Calculated properties

a-SiO2 with a surface fluorine concentration of 4.1 at./nm², etch step (*O)SiF3 + CF2(g) → SiF3-CF2-*O (CF2 inserting into the Si-O back bond; once the site has reacted with 1 HF), at a site with one Si that starts bonded to F at 1.56, F at 1.57, F at 1.57 and O at 1.61 Å, whose 1.61 Å bond breaks, 1.45 nm² cell
functional: r²SCAN+rVV10
remark: one patch of a glass that a learned potential made; one site of one small amorphous model; the surface is metastable, as it has a lower form; charges from the smooth valence density
summed Bader partial charge of the atoms supplied by the gas (transition state): -0.10 e
sum of the Bader charges of the atoms from the gas phase (products adsorbed): -0.12 e